PET-OMAD-S (machine-learned potential) run on monoclinic ZrTa3Si4 [Pm] finished: Hill-averaged shear modulus G_H = 91.45 GPa, E_Hill = 233.4 GPa, Voigt-Reuss-Hill Poisson ratio ν_VRH = 0.276, longitudinal sound speed in the polycrystalline material = 5.446 km/s, shear sound speed (polycrystalline) = 3.028 km/s, Debye temperature from elastic constants = 402.4 K